## zinc-blende GaAs (space group F-43m), Ga on As's site next to Ga on As's site, charge +1, spin 1/2, about Cs symmetry, nucleus: As with 4 Ga at 2.44 to 2.47 Å, 4.18 Å from the atom with the most spin, mean of 2 alike
PBEsol on HSE06 geometries results
remark: the ground state is unsure; the isotropic part lacks core polarization; in a test radical the isotropic part was over 25% off the all-electron value
⁷⁵As isotropic hyperfine coupling constant a$_{iso}$: 17.4 MHz
axial hyperfine interaction parameter b for ⁷⁵As (where A∥ = a + 2b): 17.6 MHz